Formula & Space group & Case & Functional & Remark & Result \\
\hline
ZrBr$_2$Cl$_2$ & P2, No. 3 & - & MACE-MPA-0+D3(BJ) (machine-learned potential) & - & volume 30 Å³ per atom \\
alpha-PbMgNa$_2$ & - & neutral Pb self-interstitial, 32-atom host supercell, chemical potentials taken from the elemental phases & PET-OMat-S (machine-learned potential) & - & formation energy 0.4 eV \\
ZnGeN2 & R3m & - & BLYP & doubtful: it includes the strain energy of another functional's geometry & formation energy 0.0 eV per atom \\
CoFeCrSi & F$\bar{4}$3m, No. 216 & (110) face, d$_{slab}$ = 8.0 Å & DFT-PBE & doubtful & net magnetic moment 1.0 μB per atom \\
TiTaNbC3 & I4mm & (110) surface, 8.9 Å film & DFT-PBE & - & mean distance to the nearest neighbour 2.121 Å; distance between the film's outermost nuclei 6.749 Å; shortest distance between two atoms 2.045 Å \\
B2 AgSc & Pm$\bar{3}$m, No. 221 & (110) face, d$_{slab}$ = 7.2 Å & r2SCAN+rVV10 & - & density of states within about 0.2 eV of the Fermi level 0.999 states/eV per atom \\
CdNa$_2$Cl$_4$ & Pbam, No. 55 & (010) face, d$_{slab}$ = 11.8 Å & DFT-PBEsol & - & ionization potential 7.0 eV \\
Ta2W3Ge2Si8 & Fmm2 & - & SevenNet-l3i5 (machine-learned potential) & - & formation energy -0.3 eV per atom \\